Calculated properties

At the a calculation of effective masses (r2SCAN on HSE06's structure, without spin-orbit coupling) level, SrGa4O7 (C2/c) (remark: or more) shows a hole mass in the heaviest direction of 50 mₑ.
At the r2SCAN meta-GGA level, pyrite-type ruthenium disulphide shows a hole mass in the heaviest direction of 1.82 mₑ, a holes' distance to the next band at their edge of 0.09 eV, a holes' least distance to the next band, among the states near their edge of 0.00 eV and a distance from the holes' edge to the other spin's of 0.00 eV.